We ran r2SCAN, from the Fermi surface on YNiSi (space group Pnma, orthorhombic) and found that its average plasma frequency is 3.42 eV.